{"compound": "monoclinic Mg₆Pd₈PbAs", "space_group": "P2/m, #10", "method": "r²SCAN", "average distance from the Pb site to its 8 nearest neighbors [Å]": 2.839}